Computed values

DFT (PBE) gives a neutral vacant O site in rutile GeO2 (supercell of 24 atoms) an average outward relaxation of the first-neighbor shell around the defect of -0.035 Å and a largest host-atom relaxation distance of 0.104 Å.
EAM (force field) gives L10 PtPd a V/N of 15 Å3/atom.
HSE06@PBE gives a sheet of BiSbSeTe2 (Pm) (number of layers: 2) a computed band-gap energy of 0.7 eV.
DFT (r2SCAN) gives an Al-for-Sn substitution in Sn2CGe (P-4m2) (site fraction 1/16) an a-axis length of 3.884 Å, a unit cell dimension c of 5.699 Å, an average distance from the dopant site to its 4 nearest neighbors of 2.279 Å and a change in cell volume per atom of -1.787 %.